First-principles data

Ta₆O (space group C2/m, #12), external pressure of 3 GPa
functional: PET-MAD-S 1.6 (machine-learned potential)
mean atomic volume: 16 Å³/atom

B3 BeS, biaxially strained by -1% in the (001) plane
functional: LDA (VWN)
electron effective mass m*: 0.36 m₀

CdZnTe2 (space group P3m1)
functional: HSE06@PBE
calculated E_gap: 1.6 eV

HfNi7 (space group P-6m2), +2.4% shear strain between [1-100] and [0001]
functional: MACE-MPA-0 (machine-learned potential)
strain energy: 1.188 meV atom⁻¹
τ: 1.323 GPa